Calculated properties

| crystal | theory | remark | result |
|---|---|---|---|
| the gas-phase dissociation MgH(NEtMe)⁻ → Mg(NEtMe)⁻ + H | ωB97M-V//ωB97X-D3(BJ) | not checked against measurements | ΔE of dissociation at 0 K 2.00 eV |
| appearance of F⁺ from gaseous InHFCl under electron impact (co-products: InHCl + 2 e⁻) | CCSD(T)//ωB97X-D3(BJ) | not checked against measurements | thermodynamic threshold energy at 0 K 22.17 eV |